Calculated properties

wurtzite MgS in P63mc; HSE06; electronic permittivity 3.74; refractive index 1.93; birefringence 0.023; reflectance below the gap 0.101; electronic polarisability 5.17 Å³ per formula unit; vs expt.: MgS (Fm-3m): refractive index = 2.268 (at 589 nm, 298 K); MgS (rock-salt, Fm-3m): electronic permittivity = 5.11